{"compound": "orthorhombic AlCuW", "space_group": "Imma", "method": "BEEF-vdW", "density of states N(E) averaged over approximately E_F ± 0.2 eV [states/eV per atom]": 0.334}
{"compound": "rhombohedral Ni3Ag2As", "space_group": "R-3m", "method": "SCAN", "density of states N(E) averaged over approximately E_F ± 0.2 eV [states/eV per atom]": 0.639}
{"compound": "rhombohedral Au3In2P5", "space_group": "R3m", "method": "HSE06 hybrid DFT", "density of states N(E) averaged over approximately E_F ± 0.2 eV [states/eV per atom]": 0.443}
{"compound": "hexagonal TaHfCSb", "space_group": "P-6m2", "method": "HSE06 hybrid DFT", "density of states N(E) averaged over approximately E_F ± 0.2 eV [states/eV per atom]": 0.279}
{"compound": "tetragonal Ga4PN2Sb", "space_group": "P-4m2", "method": "r2SCAN meta-GGA", "density of states N(E) averaged over approximately E_F ± 0.2 eV [states/eV per atom]": 0.243}
{"compound": "tetragonal ordered Hf0.5Zr1.5Pd", "space_group": "P4mm", "method": "DFT (PBEsol)", "density of states N(E) averaged over approximately E_F ± 0.2 eV [states/eV per atom]": 0.681, "Hill shear modulus [GPa]": 54.81, "E_VRH [GPa]": 145.3, "C11 [GPa]": 217.5, "C12 [GPa]": 99.36, "C13 [GPa]": 113.8}
{"compound": "VPd2Al", "space_group": "Fm-3m", "system": "on the lattice of VNi2Al", "method": "SCAN+rVV10", "density of states N(E) averaged over approximately E_F ± 0.2 eV [states/eV per atom]": 0.711, "mean Fermi velocity ⟨v_F⟩ [10⁵ m/s]": 3.597, "electron spin polarization in an energy window around E_F [%]": 40.51, "maximum local spin moment [μ_B]": 1.693}
{"compound": "trigonal ordered TiSSe0.5Te0.5", "space_group": "P3m1", "method": "DFT (PBEsol)", "density of states N(E) averaged over approximately E_F ± 0.2 eV [states/eV per atom]": 0.378}
{"compound": "tetragonal Al3Rh2Nb", "space_group": "P4/mmm", "system": "(001) plane strained biaxially by +2%, remaining dimensions unchanged", "method": "r2SCAN meta-GGA", "density of states N(E) averaged over approximately E_F ± 0.2 eV [states/eV per atom]": 0.389, "total energy per atom referenced to zero strain [meV atom⁻¹]": 14.87, "⟨σ_∥⟩ (tension positive) [GPa]": 7.884}
{"compound": "orthorhombic V5Si", "space_group": "Cmmm", "system": "pressure: 4.5 GPa", "method": "DFT (PBEsol)", "density of states N(E) averaged over approximately E_F ± 0.2 eV [states/eV per atom]": 0.947}
{"compound": "rhombohedral ordered SnCdSe0.5Te1.5", "space_group": "R3m", "system": "lattice parameters set to Sn2Ge2SeTe3 values", "method": "DFT-LDA", "density of states N(E) averaged over approximately E_F ± 0.2 eV [states/eV per atom]": 0.240}
{"compound": "tetragonal FeCoScGe2", "space_group": "I-4m2", "system": "(001) plane strained biaxially by -2.25%, remaining dimensions unchanged", "method": "HSE06 hybrid DFT", "density of states N(E) averaged over approximately E_F ± 0.2 eV [states/eV per atom]": 0.321, "total energy per atom referenced to zero strain [meV atom⁻¹]": 17.29, "⟨σ_∥⟩ (tension positive) [GPa]": -8.789}
{"compound": "tetragonal Ga2CuCaGe", "space_group": "I4mm", "method": "HSE06 hybrid DFT", "remark": "doubtful: the k-mesh, or the interpolation on it, may be too coarse", "density of states N(E) averaged over approximately E_F ± 0.2 eV [states/eV per atom]": 0.173}
{"compound": "orthorhombic PdZrGeSi", "space_group": "Pmn2_1", "method": "vdW-DF-C09", "density of states N(E) averaged over approximately E_F ± 0.2 eV [states/eV per atom]": 0.236}
{"compound": "tetragonal Zn2AgMgSe4", "space_group": "I-42m", "method": "WC", "remark": "doubtful: the average over energy may be far from the value at the Fermi level itself, and can even change the other way", "density of states N(E) averaged over approximately E_F ± 0.2 eV [states/eV per atom]": 0.569}
{"compound": "tetragonal HfGeS", "space_group": "P4/nmm", "method": "DFT (PBEsol)", "density of states N(E) averaged over approximately E_F ± 0.2 eV [states/eV per atom]": 0.174, "intraband plasma frequency ω_p (isotropic average) [eV]": 3.461, "intraband plasma energy for polarisation parallel to the basal plane [eV]": 4.119, "intraband plasma frequency ω_p (E ∥ c) [eV]": 1.414, "mean ρ_0 × λ over crystal directions [10⁻¹⁶ Ω m²]": 30.09, "ρλ perpendicular to the c-axis [10⁻¹⁶ Ω m²]": 22.18}
{"compound": "ScZn3", "space_group": "Fm-3m", "method": "DFT-LDA", "density of states N(E) averaged over approximately E_F ± 0.2 eV [states/eV per atom]": 0.294, "mean Fermi velocity ⟨v_F⟩ [10⁵ m/s]": 7.826}
{"compound": "tetragonal AlCo2FeC", "space_group": "P4/mmm", "method": "HSE06 hybrid DFT", "remark": "doubtful: the run may have ended in a false, metastable or unconverged electronic or spin state", "density of states N(E) averaged over approximately E_F ± 0.2 eV [states/eV per atom]": 0.200, "electron spin polarization in an energy window around E_F [%]": 0.24, "maximum local spin moment [μ_B]": 2.524}
{"compound": "hexagonal VSe2", "space_group": "P6_3/mmc", "system": "lattice parameters set to VS2 values", "method": "DFT (PBEsol)", "density of states N(E) averaged over approximately E_F ± 0.2 eV [states/eV per atom]": 0.739, "electron spin polarization in an energy window around E_F [%]": -13.42, "maximum local spin moment [μ_B]": 0.451}
{"compound": "tetragonal InCu2Mg3", "space_group": "P4/mmm", "system": "ε_biax = -0.75% in the (001) plane", "method": "DFT-LDA", "density of states N(E) averaged over approximately E_F ± 0.2 eV [states/eV per atom]": 0.299}
{"compound": "trigonal Al2Pd2MgCa", "space_group": "P-3m1", "method": "WC", "density of states N(E) averaged over approximately E_F ± 0.2 eV [states/eV per atom]": 0.418}
{"compound": "Sn3SSe2Te3", "space_group": "P3m1", "method": "LDA (VWN)", "density of states N(E) averaged over approximately E_F ± 0.2 eV [states/eV per atom]": 0.585}
{"compound": "Rh3In", "space_group": "Pm-3m", "system": "on the lattice of Pt3In", "method": "r2SCAN meta-GGA", "density of states N(E) averaged over approximately E_F ± 0.2 eV [states/eV per atom]": 1.144, "mean Fermi velocity ⟨v_F⟩ [10⁵ m/s]": 3.036, "intraband plasma frequency ω_p (isotropic average) [eV]": 4.779, "mean ρ_0 × λ over crystal directions [10⁻¹⁶ Ω m²]": 8.734}
{"compound": "cubic AlAu2Hf", "space_group": "Fm-3m", "method": "DFT-LDA", "density of states N(E) averaged over approximately E_F ± 0.2 eV [states/eV per atom]": 0.295, "mean Fermi velocity ⟨v_F⟩ [10⁵ m/s]": 8.142}